Calculations on Mg2MnCdS2Te2 (Cm) with HSE12s (remark: doubtful: it includes the strain energy of another functional's geometry) yield an energy of mixing from MgCdSTe and MgMnSTe in the Pmc21 structure of -1.006 meV/atom.